Relaxed structures from a DFT study of these cases:
- (1,3-cyclohexadiene)(p-cymene)ruthenium adsorbed on bare TiN(100)
- the reaction Ru(cymene)(chd) → Ru(cymene)* + chd* (Ru(cymene)(chd) = (1,3-cyclohexadiene)(p-cymene)ruthenium) on bare TiN(100)
- the reaction Ru(cymene)(chd) → Ru(chd)* + cymene* (Ru(cymene)(chd) = (1,3-cyclohexadiene)(p-cymene)ruthenium) on bare TiN(100)

They can include metastable forms and reference structures, such as a clean host or a free molecule. Learned potentials proposed many of the starting structures, and made any amorphous part.

A slab (C16H22N52RuTi52), relaxed in r2SCAN+rVV10 with the first 52 atoms held:
143
Lattice="10.77 0 0 0 10.77 0 0 0 30" pbc="T T F"
N 0 0 6
Ti 2.071 0.414 6
N 4.142 0.828 6
Ti 6.213 1.243 6
N 8.285 1.657 6
Ti 10.356 2.071 6
N 1.657 2.485 6
Ti 3.728 2.9 6
N 5.799 3.314 6
Ti 7.87 3.728 6
N 9.941 4.142 6
Ti 1.243 4.557 6
N 3.314 4.971 6
Ti 5.385 5.385 6
N 7.456 5.799 6
Ti 9.527 6.213 6
N 0.828 6.628 6
Ti 2.9 7.042 6
N 4.971 7.456 6
Ti 7.042 7.87 6
N 9.113 8.285 6
Ti 0.414 8.699 6
N 2.485 9.113 6
Ti 4.557 9.527 6
N 6.628 9.941 6
Ti 8.699 10.356 6
Ti 0 0 8.112
N 2.071 0.414 8.112
Ti 4.142 0.828 8.112
N 6.213 1.243 8.112
Ti 8.285 1.657 8.112
N 10.356 2.071 8.112
Ti 1.657 2.485 8.112
N 3.728 2.9 8.112
Ti 5.799 3.314 8.112
N 7.87 3.728 8.112
Ti 9.941 4.142 8.112
N 1.243 4.557 8.112
Ti 3.314 4.971 8.112
N 5.385 5.385 8.112
Ti 7.456 5.799 8.112
N 9.527 6.213 8.112
Ti 0.828 6.628 8.112
N 2.9 7.042 8.112
Ti 4.971 7.456 8.112
N 7.042 7.87 8.112
Ti 9.113 8.285 8.112
N 0.414 8.699 8.112
Ti 2.485 9.113 8.112
N 4.557 9.527 8.112
Ti 6.628 9.941 8.112
N 8.699 10.356 8.112
N 10.768 0 10.249
Ti 2.049 0.412 10.228
N 4.142 0.831 10.243
Ti 6.239 1.243 10.232
N 1.656 2.484 10.239
Ti 3.741 2.904 10.222
Ti 7.867 3.719 10.24
N 9.941 4.138 10.239
Ti 1.24 4.551 10.203
Ti 9.528 6.218 10.206
N 0.829 6.632 10.236
Ti 2.907 7.038 10.223
Ti 7.039 7.869 10.23
N 9.112 8.288 10.234
Ti 0.409 8.723 10.243
N 2.484 9.115 10.24
Ti 4.553 9.535 10.208
N 6.632 9.943 10.233
Ti 8.713 10.37 10.227
N 8.285 1.656 10.253
Ti 10.339 2.041 10.257
N 5.805 3.312 10.275
N 3.314 4.969 10.259
Ti 5.389 5.385 10.26
N 7.459 5.798 10.27
N 4.971 7.46 10.263
Ti 4.143 0.83 12.232
Ti 1.659 2.485 12.224
Ti 9.949 4.149 12.224
N 5.383 5.387 12.23
Ti 0.829 6.636 12.223
Ti 9.113 8.281 12.227
Ti 2.485 9.118 12.23
Ti 6.626 9.943 12.225
Ti 8.292 1.64 12.33
N 10.386 2.116 12.334
Ti 5.805 3.291 12.323
Ti 3.283 4.963 12.297
Ti 7.48 5.806 12.318
N 2.883 7.054 12.347
Ti 4.968 7.493 12.307
N 8.693 10.346 12.335
Ti 10.756 10.749 12.344
N 2.075 0.416 12.401
N 6.194 1.245 12.394
N 3.718 2.884 12.358
N 7.894 3.72 12.382
N 1.251 4.561 12.397
N 9.524 6.215 12.391
N 7.052 7.891 12.36
N 0.428 8.673 12.377
N 4.555 9.523 12.398
Ru 5.319 5.44 14.181
H 8.81 8.525 14.602
H 6.976 9.903 14.611
H 0.638 1.089 14.83
H 9.417 2.559 14.829
C 10.425 0.632 14.859
C 9.258 1.488 14.88
C 8.004 0.989 15.01
H 8.897 6.003 15.005
H 0.422 9.427 15.007
C 10.307 10.051 14.958
H 7.151 1.658 15.064
H 2.3 7.387 15.067
H 1.731 5.716 15.187
C 8.996 9.387 15.266
C 7.75 10.306 15.287
H 7.992 3.732 15.589
C 2.361 6.473 15.663
H 4.647 7.985 15.737
H 3.278 3.889 15.805
C 3.779 6.001 15.768
C 4.853 6.924 15.828
C 4.082 4.614 15.869
C 5.413 4.173 16.047
H 9.971 5.067 16.048
C 8.998 5.563 16.001
C 6.191 6.479 15.973
H 6.991 7.207 15.973
H 5.617 3.112 16.125
C 6.492 5.095 16.09
H 9.108 8.911 16.25
C 7.891 4.56 16.295
H 7.271 10.238 16.272
H 9.011 6.37 16.74
H 1.947 6.682 16.655
C 8.049 3.994 17.71
H 9.037 3.545 17.833
H 7.301 3.228 17.921
H 7.939 4.787 18.455

A slab (C16H22N52RuTi52), relaxed in r2SCAN+rVV10 with the first 52 atoms held:
143
Lattice="10.77 0 0 0 10.77 0 0 0 30" pbc="T T F"
N 0 0 6
Ti 2.071 0.414 6
N 4.142 0.828 6
Ti 6.214 1.243 6
N 8.285 1.657 6
Ti 10.356 2.071 6
N 1.657 2.485 6
Ti 3.728 2.9 6
N 5.799 3.314 6
Ti 7.87 3.728 6
N 9.942 4.142 6
Ti 1.243 4.557 6
N 3.314 4.971 6
Ti 5.385 5.385 6
N 7.456 5.799 6
Ti 9.527 6.214 6
N 0.828 6.628 6
Ti 2.9 7.042 6
N 4.971 7.456 6
Ti 7.042 7.87 6
N 9.113 8.285 6
Ti 0.414 8.699 6
N 2.485 9.113 6
Ti 4.557 9.527 6
N 6.628 9.942 6
Ti 8.699 10.356 6
Ti 0 0 8.112
N 2.071 0.414 8.112
Ti 4.142 0.828 8.112
N 6.214 1.243 8.112
Ti 8.285 1.657 8.112
N 10.356 2.071 8.112
Ti 1.657 2.485 8.112
N 3.728 2.9 8.112
Ti 5.799 3.314 8.112
N 7.87 3.728 8.112
Ti 9.942 4.142 8.112
N 1.243 4.557 8.112
Ti 3.314 4.971 8.112
N 5.385 5.385 8.112
Ti 7.456 5.799 8.112
N 9.527 6.214 8.112
Ti 0.828 6.628 8.112
N 2.9 7.042 8.112
Ti 4.971 7.456 8.112
N 7.042 7.87 8.112
Ti 9.113 8.285 8.112
N 0.414 8.699 8.112
Ti 2.485 9.113 8.112
N 4.557 9.527 8.112
Ti 6.628 9.942 8.112
N 8.699 10.356 8.112
N 10.767 0 10.249
Ti 2.049 0.412 10.228
N 4.141 0.831 10.243
Ti 6.239 1.243 10.232
N 1.656 2.484 10.239
Ti 3.741 2.904 10.221
Ti 7.867 3.719 10.239
N 9.941 4.137 10.238
Ti 1.24 4.552 10.203
Ti 9.527 6.217 10.206
N 0.829 6.633 10.235
Ti 2.907 7.038 10.223
Ti 7.039 7.869 10.231
N 9.112 8.288 10.235
Ti 0.409 8.723 10.244
N 2.484 9.115 10.24
Ti 4.553 9.535 10.208
N 6.632 9.942 10.233
Ti 8.713 10.37 10.227
N 8.285 1.656 10.252
Ti 10.338 2.041 10.257
N 5.804 3.312 10.275
N 3.314 4.969 10.26
Ti 5.39 5.385 10.26
N 7.458 5.798 10.27
N 4.971 7.46 10.263
Ti 4.142 0.83 12.232
Ti 1.659 2.485 12.224
Ti 9.95 4.148 12.223
N 5.383 5.387 12.233
Ti 0.83 6.636 12.223
Ti 9.113 8.28 12.228
Ti 2.484 9.118 12.23
Ti 6.626 9.942 12.225
Ti 8.288 1.639 12.331
N 10.386 2.117 12.332
Ti 5.804 3.292 12.326
Ti 3.283 4.962 12.297
Ti 7.479 5.804 12.319
N 2.883 7.054 12.345
Ti 4.968 7.492 12.306
N 8.692 10.344 12.333
Ti 10.754 10.752 12.341
N 2.073 0.417 12.402
N 6.191 1.245 12.393
N 3.717 2.884 12.357
N 7.894 3.719 12.379
N 1.252 4.561 12.397
N 9.524 6.215 12.389
N 7.052 7.889 12.361
N 0.426 8.675 12.38
N 4.554 9.523 12.398
Ru 5.321 5.437 14.185
H 8.841 8.513 14.616
H 6.973 9.846 14.602
H 0.582 1.14 14.819
H 9.322 2.566 14.807
C 10.38 0.66 14.853
C 9.192 1.491 14.863
H 8.887 5.731 14.914
C 7.951 0.961 14.999
H 7.081 1.609 15.046
H 2.306 7.451 15.011
H 0.424 9.477 15.026
C 10.294 10.079 14.971
H 1.713 5.791 15.161
C 8.999 9.384 15.276
C 7.731 10.273 15.281
C 2.355 6.547 15.622
C 3.766 6.057 15.74
H 4.661 8.029 15.672
H 3.233 3.955 15.82
C 4.852 6.967 15.788
H 7.908 3.623 15.931
C 4.046 4.669 15.876
C 8.982 5.467 15.971
C 6.181 6.507 15.964
H 6.993 7.223 15.961
C 5.368 4.216 16.087
H 9.934 4.945 16.106
C 6.458 5.122 16.128
H 5.558 3.155 16.2
H 9.115 8.919 16.264
H 7.244 10.199 16.263
C 7.834 4.586 16.444
H 9.04 6.393 16.55
H 1.945 6.78 16.611
C 7.951 4.322 17.95
H 8.917 3.869 18.186
H 7.165 3.651 18.299
H 7.867 5.258 18.509

A slab (C16H22N52RuTi52), relaxed in r2SCAN+rVV10 with the first 52 atoms held:
143
Lattice="10.77 0 0 0 10.77 0 0 0 30" pbc="T T F"
N 0 0 6
Ti 2.071 0.414 6
N 4.142 0.828 6
Ti 6.213 1.243 6
N 8.285 1.657 6
Ti 10.356 2.071 6
N 1.657 2.485 6
Ti 3.728 2.9 6
N 5.799 3.314 6
Ti 7.87 3.728 6
N 9.941 4.142 6
Ti 1.243 4.557 6
N 3.314 4.971 6
Ti 5.385 5.385 6
N 7.456 5.799 6
Ti 9.527 6.213 6
N 0.828 6.628 6
Ti 2.9 7.042 6
N 4.971 7.456 6
Ti 7.042 7.87 6
N 9.113 8.285 6
Ti 0.414 8.699 6
N 2.485 9.113 6
Ti 4.557 9.527 6
N 6.628 9.941 6
Ti 8.699 10.356 6
Ti 0 0 8.112
N 2.071 0.414 8.112
Ti 4.142 0.828 8.112
N 6.213 1.243 8.112
Ti 8.285 1.657 8.112
N 10.356 2.071 8.112
Ti 1.657 2.485 8.112
N 3.728 2.9 8.112
Ti 5.799 3.314 8.112
N 7.87 3.728 8.112
Ti 9.941 4.142 8.112
N 1.243 4.557 8.112
Ti 3.314 4.971 8.112
N 5.385 5.385 8.112
Ti 7.456 5.799 8.112
N 9.527 6.213 8.112
Ti 0.828 6.628 8.112
N 2.9 7.042 8.112
Ti 4.971 7.456 8.112
N 7.042 7.87 8.112
Ti 9.113 8.285 8.112
N 0.414 8.699 8.112
Ti 2.485 9.113 8.112
N 4.557 9.527 8.112
Ti 6.628 9.941 8.112
N 8.699 10.356 8.112
N 0.001 0.001 10.241
Ti 2.064 0.425 10.225
N 4.139 0.831 10.239
Ti 6.212 1.245 10.228
N 8.286 1.657 10.233
Ti 10.361 2.063 10.226
N 1.657 2.487 10.245
Ti 3.726 2.912 10.241
Ti 7.866 3.731 10.229
N 9.942 4.141 10.242
Ti 1.247 4.55 10.226
Ti 9.524 6.214 10.215
N 0.828 6.629 10.242
Ti 2.914 7.029 10.22
Ti 7.034 7.864 10.22
N 9.112 8.286 10.241
Ti 0.414 8.708 10.227
N 2.485 9.113 10.239
Ti 4.554 9.527 10.222
N 6.629 9.942 10.24
Ti 8.706 10.359 10.228
N 5.799 3.309 10.261
N 3.312 4.969 10.268
Ti 5.386 5.381 10.28
N 7.459 5.799 10.263
N 4.972 7.456 10.266
Ti 4.13 0.821 12.242
Ti 8.298 1.654 12.236
Ti 9.941 4.134 12.235
Ti 0.815 6.636 12.23
Ti 9.119 8.296 12.232
Ti 2.472 9.112 12.227
Ti 6.636 9.954 12.234
N 2.073 0.413 12.343
N 10.351 2.069 12.345
Ti 1.648 2.478 12.268
Ti 5.814 3.246 12.291
Ti 3.277 4.98 12.348
N 5.397 5.365 12.269
Ti 7.501 5.812 12.312
N 2.864 7.065 12.324
Ti 4.976 7.505 12.331
Ti 0.004 10.768 12.263
N 6.216 1.236 12.403
N 3.715 2.874 12.363
N 7.889 3.716 12.37
N 1.24 4.563 12.399
N 9.527 6.215 12.403
N 7.059 7.895 12.352
N 0.415 8.697 12.393
N 4.553 9.524 12.4
N 8.703 10.353 12.377
Ru 5.21 5.537 14.16
H 8.169 2.06 14.531
H 3.865 0.166 14.733
H 4.028 1.945 14.922
H 2.819 7.803 14.922
H 7.958 10.327 14.857
H 4.882 8.824 15.128
H 2.056 3.319 15.25
C 3.55 1.043 15.317
C 2.057 1.174 15.33
C 1.439 2.425 15.296
H 10.384 3.54 15.341
H 2.553 5.379 15.309
C 1.234 0.048 15.385
C 10.617 0.17 15.427
C 9.994 1.423 15.437
C 0.052 2.545 15.361
H 1.681 9.828 15.409
C 8.485 1.583 15.483
C 3.506 5.873 15.5
H 6.869 7.416 15.505
H 10.019 10.037 15.483
C 7.713 0.277 15.641
H 6.64 0.478 15.592
C 5.873 6.996 15.629
C 3.389 7.361 15.752
C 4.778 8.016 15.863
C 4.508 5.098 16.158
C 5.792 5.705 16.235
H 3.943 0.877 16.326
H 8.517 3.55 16.444
H 6.967 2.719 16.524
H 4.349 4.07 16.469
C 8.049 2.574 16.567
H 6.651 5.164 16.609
H 7.924 10.585 16.609
H 2.798 7.544 16.66
H 4.905 8.485 16.849
H 8.311 2.19 17.556

A slab (C16H22N52RuTi52), relaxed in r2SCAN+rVV10 with the first 52 atoms held:
143
Lattice="10.77 0 0 0 10.77 0 0 0 30" pbc="T T F"
N 0 0 6
Ti 2.071 0.414 6
N 4.142 0.828 6
Ti 6.214 1.243 6
N 8.285 1.657 6
Ti 10.356 2.071 6
N 1.657 2.485 6
Ti 3.728 2.9 6
N 5.799 3.314 6
Ti 7.87 3.728 6
N 9.942 4.142 6
Ti 1.243 4.557 6
N 3.314 4.971 6
Ti 5.385 5.385 6
N 7.456 5.799 6
Ti 9.527 6.214 6
N 0.828 6.628 6
Ti 2.9 7.042 6
N 4.971 7.456 6
Ti 7.042 7.87 6
N 9.113 8.285 6
Ti 0.414 8.699 6
N 2.485 9.113 6
Ti 4.557 9.527 6
N 6.628 9.942 6
Ti 8.699 10.356 6
Ti 0 0 8.112
N 2.071 0.414 8.112
Ti 4.142 0.828 8.112
N 6.214 1.243 8.112
Ti 8.285 1.657 8.112
N 10.356 2.071 8.112
Ti 1.657 2.485 8.112
N 3.728 2.9 8.112
Ti 5.799 3.314 8.112
N 7.87 3.728 8.112
Ti 9.942 4.142 8.112
N 1.243 4.557 8.112
Ti 3.314 4.971 8.112
N 5.385 5.385 8.112
Ti 7.456 5.799 8.112
N 9.527 6.214 8.112
Ti 0.828 6.628 8.112
N 2.9 7.042 8.112
Ti 4.971 7.456 8.112
N 7.042 7.87 8.112
Ti 9.113 8.285 8.112
N 0.414 8.699 8.112
Ti 2.485 9.113 8.112
N 4.557 9.527 8.112
Ti 6.628 9.942 8.112
N 8.699 10.356 8.112
N 0.002 0.001 10.24
Ti 2.068 0.425 10.227
N 4.141 0.83 10.238
Ti 6.211 1.244 10.221
N 8.288 1.658 10.237
Ti 10.365 2.065 10.226
N 1.658 2.487 10.245
Ti 3.726 2.903 10.234
Ti 7.867 3.736 10.227
N 9.942 4.142 10.24
Ti 1.244 4.55 10.228
Ti 9.522 6.217 10.215
N 0.828 6.63 10.243
Ti 2.912 7.036 10.222
Ti 7.026 7.854 10.232
N 9.111 8.286 10.24
Ti 0.416 8.706 10.223
N 2.485 9.115 10.239
Ti 4.556 9.528 10.222
N 6.63 9.941 10.238
Ti 8.705 10.356 10.226
N 5.8 3.31 10.26
N 3.31 4.968 10.263
Ti 5.385 5.384 10.277
N 7.457 5.797 10.27
N 4.967 7.457 10.27
Ti 4.136 0.831 12.244
Ti 8.3 1.654 12.233
Ti 9.95 4.137 12.231
Ti 0.822 6.639 12.233
Ti 9.119 8.295 12.231
Ti 2.47 9.12 12.229
Ti 6.635 9.952 12.229
Ti 0.006 0.001 12.256
N 10.349 2.067 12.348
Ti 1.651 2.474 12.278
Ti 5.816 3.254 12.286
Ti 3.258 4.956 12.3
N 5.377 5.363 12.266
Ti 7.492 5.794 12.349
N 2.867 7.062 12.349
N 7.072 7.916 12.317
N 2.072 0.412 12.351
N 6.219 1.238 12.401
N 3.723 2.887 12.374
N 7.896 3.712 12.359
N 1.237 4.562 12.406
N 9.523 6.215 12.398
Ti 4.947 7.489 12.365
N 0.415 8.698 12.392
N 4.554 9.525 12.386
N 8.703 10.353 12.379
Ru 5.5 5.706 14.139
H 4.213 0.066 14.696
H 8.598 2.259 14.694
H 6.213 9.043 14.829
H 4.432 1.829 14.949
H 8.264 10.515 14.881
H 8.096 7.732 14.954
H 2.52 3.248 15.119
H 3.99 7.961 15.09
C 1.872 2.382 15.239
H 0.082 3.554 15.225
C 3.93 0.929 15.317
C 0.492 2.55 15.305
C 4.905 7.418 15.333
C 2.444 1.111 15.361
C 1.589 0.023 15.507
C 10.399 1.462 15.484
C 0.205 0.193 15.559
C 8.909 1.702 15.601
H 7.951 5.323 15.609
C 7.078 5.972 15.629
C 6.107 8.296 15.628
H 2.005 9.791 15.586
C 8.071 0.434 15.706
H 7.01 0.689 15.69
C 7.386 7.453 15.745
H 10.346 10.088 15.686
C 4.73 6.212 16.094
H 4.337 0.712 16.31
C 5.908 5.441 16.259
H 3.764 5.848 16.423
H 5.934 8.871 16.548
H 8.273 10.679 16.645
H 9.144 3.561 16.741
H 5.868 4.452 16.698
H 7.897 7.657 16.697
C 8.595 2.621 16.788
H 7.529 2.852 16.811
H 8.861 2.123 17.724

A slab (C16H22N52RuTi52), relaxed in r2SCAN+rVV10 with the first 52 atoms held:
143
Lattice="10.77 0 0 0 10.77 0 0 0 30" pbc="T T F"
N 0 0 6
Ti 2.071 0.414 6
N 4.142 0.828 6
Ti 6.213 1.243 6
N 8.285 1.657 6
Ti 10.356 2.071 6
N 1.657 2.485 6
Ti 3.728 2.9 6
N 5.799 3.314 6
Ti 7.87 3.728 6
N 9.941 4.142 6
Ti 1.243 4.557 6
N 3.314 4.971 6
Ti 5.385 5.385 6
N 7.456 5.799 6
Ti 9.527 6.213 6
N 0.828 6.628 6
Ti 2.9 7.042 6
N 4.971 7.456 6
Ti 7.042 7.87 6
N 9.113 8.285 6
Ti 0.414 8.699 6
N 2.485 9.113 6
Ti 4.557 9.527 6
N 6.628 9.941 6
Ti 8.699 10.356 6
Ti 0 0 8.112
N 2.071 0.414 8.112
Ti 4.142 0.828 8.112
N 6.213 1.243 8.112
Ti 8.285 1.657 8.112
N 10.356 2.071 8.112
Ti 1.657 2.485 8.112
N 3.728 2.9 8.112
Ti 5.799 3.314 8.112
N 7.87 3.728 8.112
Ti 9.941 4.142 8.112
N 1.243 4.557 8.112
Ti 3.314 4.971 8.112
N 5.385 5.385 8.112
Ti 7.456 5.799 8.112
N 9.527 6.213 8.112
Ti 0.828 6.628 8.112
N 2.9 7.042 8.112
Ti 4.971 7.456 8.112
N 7.042 7.87 8.112
Ti 9.113 8.285 8.112
N 0.414 8.699 8.112
Ti 2.485 9.113 8.112
N 4.557 9.527 8.112
Ti 6.628 9.941 8.112
N 8.699 10.356 8.112
N 0.001 0 10.238
Ti 2.072 0.418 10.229
N 4.142 0.83 10.23
Ti 6.211 1.256 10.219
N 8.285 1.658 10.237
Ti 10.358 2.072 10.223
N 1.66 2.489 10.235
Ti 3.74 2.918 10.222
Ti 7.86 3.736 10.234
N 9.94 4.142 10.242
Ti 1.242 4.558 10.219
Ti 9.529 6.213 10.222
N 0.831 6.629 10.241
Ti 2.912 7.037 10.236
Ti 7.027 7.85 10.23
N 9.11 8.282 10.24
Ti 0.417 8.699 10.227
N 2.485 9.113 10.236
Ti 4.554 9.518 10.215
N 6.628 9.94 10.233
Ti 8.701 10.353 10.222
N 5.802 3.319 10.275
N 3.316 4.974 10.274
Ti 5.387 5.386 10.251
N 7.457 5.795 10.275
N 4.968 7.45 10.267
Ti 0.001 0.001 12.235
Ti 4.143 0.838 12.223
Ti 8.295 1.656 12.228
Ti 1.655 2.478 12.233
Ti 9.953 4.14 12.237
Ti 0.828 6.637 12.24
Ti 9.117 8.29 12.231
Ti 2.481 9.124 12.234
Ti 6.634 9.95 12.215
N 3.721 2.887 12.303
Ti 3.28 4.964 12.327
N 5.389 5.393 12.296
Ti 7.483 5.782 12.321
N 7.047 7.883 12.334
N 4.555 9.543 12.337
N 2.073 0.419 12.393
N 6.219 1.24 12.366
N 10.358 2.069 12.39
Ti 5.808 3.286 12.364
N 7.896 3.711 12.364
N 1.247 4.557 12.401
N 9.525 6.214 12.405
N 2.876 7.054 12.353
Ti 4.943 7.448 12.358
N 0.412 8.704 12.387
N 8.701 10.352 12.387
H 5.213 8.272 14.11
H 4.469 1.382 14.439
Ru 5.309 5.283 14.367
H 2.603 2.808 14.481
H 7.342 7.176 14.496
H 3.209 9.062 14.619
H 6.671 2.579 14.707
C 5.743 3.101 14.949
H 2.147 6.834 14.855
C 5.22 7.48 14.89
C 4.554 2.17 15.203
C 6.543 6.965 15.205
H 0.99 8.129 15.242
C 3.254 2.957 15.35
C 3.543 4.429 15.56
C 1.913 7.633 15.561
C 3.067 8.639 15.631
H 2.662 5.042 15.714
C 5.889 4.082 15.996
C 4.384 7.976 15.978
H 4.763 1.618 16.128
H 1.824 10.33 16.143
H 2.684 2.588 16.212
C 4.681 4.752 16.349
H 8.635 5.561 16.37
H 9.095 7.251 16.403
H 6.819 4.275 16.512
H 1.742 7.188 16.545
C 2.691 9.801 16.547
C 6.986 6.93 16.571
H 3.512 10.512 16.648
C 8.401 6.522 16.838
H 4.678 5.537 17.089
C 4.856 7.901 17.256
H 2.422 9.447 17.545
C 6.148 7.368 17.556
H 8.611 6.454 17.906
H 4.26 8.289 18.075
H 6.487 7.371 18.587
